[r2SCAN+rVV10] RbVF3 [P63/mmc]: D_calc = 4.11 g/cc, E_hull (compound itself excluded from the hull) = 87 meV/atom, cohesion energy = 4.73 eV/atom
[r2SCAN meta-GGA] YCo₂As₂ [I4/mmm, No. 139]: theoretical band gap = 0.00 eV
[r2SCAN meta-GGA] ScRh6P4 [P-6m2]: D_calc = 8.58 g/cc, E_hull (compound itself excluded from the hull) = 54 meV/atom, cohesion energy = 5.51 eV/atom, DOS at the Fermi level = 0.41 per eV per atom
[r2SCAN meta-GGA] Zn₂TcO₄ [Imm2, No. 44]: magnetic moment per atom = 0.00 μB per atom
[r2SCAN meta-GGA] Fe₄CoIr₃ [P4/mmm, No. 123]: magnetic moment per atom = 0.00 μB per atom
[r2SCAN meta-GGA] NiSi₂P₃ [Imm2, No. 44]: D_calc = 3.35 g/cc, E_hull (compound itself excluded from the hull) = 3 meV/atom, cohesion energy = 4.34 eV/atom, DOS at the Fermi level = 0.21 per eV per atom
[DFT (PBE)] CsTl₄Cl₅ [P4/m, No. 83]: enthalpy of formation = -1.19 eV/atom
[r2SCAN meta-GGA] EuH₄B₂O₂ [P1, No. 1]: D_calc = 4.23 g/cc, E_hull (compound itself excluded from the hull) = 71 meV/atom, cohesion energy = 4.59 eV/atom
[r2SCAN+U] Ag2Mn3O8 [C2]: volume per atom = 11.4 Å³/atom
[r2SCAN meta-GGA] Ba₅Sb₃As [P6₃/mcm, No. 193]: magnetic moment per atom = 0.15 μB per atom
[DFT (PBE)] Na₂BeGeO₄ [I4̄, No. 82]: magnetic moment per atom = 0.00 μB per atom
[r2SCAN meta-GGA] Yb5Pt3 [P63/mcm]: enthalpy of formation = -1.07 eV/atom
[r2SCAN meta-GGA] CaRhSi [P4/nmm], no spin: shear modulus μ = 53 GPa, modulus of elasticity in tension = 129 GPa
[r2SCAN meta-GGA] Mn2Se3 [P-3m1]: enthalpy of formation = -0.74 eV/atom
[r2SCAN meta-GGA] BeTa₄N₅ [R3m, No. 160] (remark: the magnetic order is undecided): magnetic moment per atom = 0.00 μB per atom
[r2SCAN meta-GGA] Li₂MgMn₃O₈ [R3̄m, No. 166]: D_calc = 4.02 g/cc, cohesion energy = 4.95 eV/atom